Simulation summary

rhombohedral Mg3S2Se in R3 by DFT-PBE (remark: doubtful: it includes the strain energy of another functional's geometry) -> heat of formation -1.29 eV atom⁻¹
WGeSi in I4mm by PET-OMAD-S (machine-learned potential) -> heat of formation -0.22 eV atom⁻¹
rhombohedral LiTaS3 in R3c by DFT-PBEsol -> heat of formation -1.00 eV atom⁻¹
Ba2Bi in I4/mmm by DFT (r2SCAN) -> heat of formation -1.00 eV atom⁻¹
trigonal HfTiMo2CN3 in P3m1, (2,2) superlattice by DFT-PBE -> heat of formation -0.67 eV atom⁻¹
ScVSiGe in Pm, 1 + 1 superlattice by DFT (r2SCAN) (remark: doubtful: it includes the strain energy of another functional's geometry) -> heat of formation -0.55 eV atom⁻¹
trigonal GaInNAs in P3m1 by PET-OMat-S (machine-learned potential) -> heat of formation 0.18 eV atom⁻¹
otavite (CdCO3) in R-3c by SevenNet-l3i5+D3(BJ) (machine-learned potential) -> heat of formation -1.39 eV atom⁻¹; vs measured: formation enthalpy -750.6 kJ/mol
tetragonal ordered Sr0.5Ba0.5Hf0.5Zr0.5O3 in P4/mmm, (2,2) superlattice by DFT (r2SCAN) -> heat of formation -3.68 eV atom⁻¹
FeI2, two-dimensional (2D) nanosheet by PET-OMat-S (machine-learned potential) (remark: doubtful: it includes the strain energy of another functional's geometry) -> heat of formation -0.22 eV atom⁻¹
MoNi3 in Pmmn by PET-OMat-S (machine-learned potential) -> heat of formation -0.10 eV atom⁻¹
rhombohedral ordered Y3Al0.5Ga0.5C in R-3m, (2,2) superlattice by DFT-PBEsol -> heat of formation -0.49 eV atom⁻¹
FeCoPdPtB4 in Pm, 1 + 1 superlattice by DFT (LDA) -> heat of formation -0.26 eV atom⁻¹
orthorhombic ErAu in Cmcm by PET-OMat-S (machine-learned potential) -> heat of formation -0.92 eV atom⁻¹
trigonal AuPd2 in P-3m1 by PET-OMat-S (machine-learned potential) -> heat of formation -0.05 eV atom⁻¹
trigonal Hf2TiCrN4 in P-3m1, (1,1) superlattice by DFT (r2SCAN) (remark: doubtful: it includes the strain energy of another functional's geometry) -> heat of formation -1.41 eV atom⁻¹
tetragonal Ni4Co in I4/m by DFT-PBEsol -> heat of formation 0.00 eV atom⁻¹
orthorhombic PdGe by DFT-PBEsol -> heat of formation -0.52 eV atom⁻¹
PbGeSe2Te, two-dimensional (2D) nanosheet by rVV10 -> heat of formation -0.04 eV atom⁻¹
La2Pt2SiGe in Imm2, 1 + 1 superlattice by PET-OMat-S (machine-learned potential) -> heat of formation -1.13 eV atom⁻¹
Mg2ZnCdO4 in P-4m2, 1 + 1 superlattice by DFT-PBEsol -> heat of formation -1.96 eV atom⁻¹
Zr2Sn2S4SeTe3 in Cm, 1 + 1 superlattice by DFT-PBEsol -> heat of formation -0.76 eV atom⁻¹
orthorhombic Sc2InN3 in Immm by PET-OMAD-S (machine-learned potential) -> heat of formation -1.30 eV atom⁻¹
WSe2, sheet by DFT (r2SCAN) (remark: doubtful: it includes the strain energy of another functional's geometry) -> heat of formation -0.61 eV atom⁻¹